| Compound | Symmetry | System | Functional | Computed widest gap in the density of states around EF [eV] | Computed electronic gap between occupied and empty levels [eV] | expt. |
|---|---|---|---|---|---|---|
| FrYO2 | P63/mmc | - | revM06 | 5.915 | 5.915 | - |
| wurtzite InSb | - | substitutional cadmium on the indium site, 12.5% Cd | HSE | 0.259 | 0.000 | undoped InSb (cubic, F-43m): band gap = 0.18 eV (300 K) |